Computed values

LDA run on CrSBr (Pmmn) finished: average volume per atom = 21 Å3/atom